Computed values

Crystal  Symmetry  System  Method  Remark  Result
VPtS3Se  P3m1, trigonal  ferromagnetically ordered  RPA@PBEsol  doubtful: it includes the strain energy of another functional's geometry  E_form -0.66 eV per atom
yttrium gallium aluminum silicide (Y2GaAl4Si)  Amm2, orthorhombic  (001) biaxial strain, ε = +1.5%  DFT (PBEsol)  doubtful  energy relative to the unstrained structure 2.259 meV per atom
intermetallic Ta2Co2AlBi  I-42d, tetragonal  -  DFT-LDA  -  theoretical E_g^dir 0.897 eV
Sc5SiSe4S  C2/m, monoclinic  (001) biaxial strain, ε = -3%  v2-sregTM  -  theoretical energy gap 0.00 eV
B2 ruthenium monoaluminide  -  strained +3% in shear between [001] and [110]  OFR2  -  average DOS within approximately ±0.2 eV of the Fermi level 0.773 states/eV per atom; Fermi velocity averaged over the Fermi surface 5.643 10⁵ m/s; energy relative to the unstrained structure 5.093 meV per atom; tangential stress 4.145 GPa
intermetallic YLuFe2In4  Amm2, orthorhombic  -  r2SCAN meta-GGA  -  density ρ 8.138 g/cm³; average distance from each atom to its closest neighbor 2.799 angstrom; unit-cell edge length a 7.483 angstrom; cell length b 4.280 angstrom; unit-cell edge length c 10.64 angstrom; ⟨d⟩ from the Fe site to its 9 NNs 2.856 angstrom
HfZr2CoNi2Al3  Amm2, orthorhombic  (001) biaxial strain, ε = -2%  r2SCAN meta-GGA  -  unit-cell edge length a 3.441 angstrom; cell length b 11.52 angstrom; unit-cell edge length c 6.961 angstrom; density ρ 7.440 g/cm³; average distance from each atom to its closest neighbor 2.532 angstrom; min. Al–1NN distance 2.396 angstrom
C34H44  P-1, triclinic  at a pressure of 1 GPa  HSE06+D3  -  conduction-band effective mass 3.34 mₑ